{"formula": "Rb2BeO2", "sg": "Ibam", "xc": "hybrid DFT (HSE06)", "conduction-band effective mass [m0]": 0.47}
{"formula": "PtPbSe", "sg": "Pca21", "xc": "HLE17", "electronic density of states near the Fermi level (within about 0.4 eV) [states/eV per atom]": 0.296}
{"formula": "MgYFe4", "sg": "F-43m", "xc": "r2SCAN+rVV10", "V/N [Å³ per atom]": 15.5}
{"formula": "Nb2P3", "sg": "P-6m2", "xc": "DFT (r2SCAN)", "remark": "doubtful", "ρλ along the c-axis [10⁻¹⁶ Ω m²]": 23.72}